PBEsol+D3(BJ) gives the (100) surface of BaAl2S4 (I422) (7.7 Å film) an ionization energy of 6.24 eV.